Simulation summary

Crystal; Theory; Remark; Free energy of adsorption with harmonic vibrational contributions at 200 °C and 10 Pa [eV]; Free energy of adsorption with harmonic vibrational contributions at 300 °C and 10 Pa [eV]; Free energy of adsorption with harmonic vibrational contributions at 400 °C and 10 Pa [eV]
CH2CHCHCO adsorbate on Rh(211); rev-vdW-DF2; this method missed its lab check on binding energies; -1.70; -1.39; -1.09